Simulation summary

With PET-OMAD-S (machine-learned potential), we obtain for Bi2SSe2 (Pnma) a V/N of 26.1 Å³/atom.
With r2SCAN, we obtain for Ta5Nb4Ru (P4/mmm) a V/N of 17.5 Å³/atom.